crystal	symmetry	case	theory	remark	ΔE_f [eV]
Ga₃AlPAs₃	Pmm2	neutral antisite phosphorus on the aluminum sublattice, supercell size: 32 atoms, reference: pure elements	mBEEF	doubtful: it includes the strain energy of another functional's geometry	3.57
SrTaNO₂	Pm	neutral tantalum vacancy (next to 3 N and 3 O), supercell size: 30 atoms, reference: pure elements	PBEsol	-	7.40
Pt₃TeS₅	-	neutral sulfur vacancy (site 5 of 5) in a sheet, supercell size: 27 atoms, reference: pure elements	r2SCAN	-	2.34
V₃Mo₅N₈	P2/m	neutral molybdenum vacancy (site 1 of 4), supercell size: 32 atoms, reference: pure elements	optB88-vdW	doubtful: it includes the strain energy of another functional's geometry	2.68
Ga₆Al₂N₅As₃	P1	neutral aluminum vacancy (next to 2 N), supercell size: 32 atoms, reference: pure elements	PET-MAD-S 1.6 (machine-learned potential)	-	2.55
La6PtSe5	C2/m	neutral O interstitial, 36-atom cell, from the pure elements	GAM	doubtful: it includes the strain energy of another functional's geometry	-3.67
HfTaC2	R-3m	neutral C vacancy, 28-atom cell, from the pure elements	PBEsol	-	0.94
Cd₆SSe₅	Cmmm	neutral cadmium vacancy (site 4 of 4), supercell size: 24 atoms, reference: pure elements	r2SCAN	-	2.72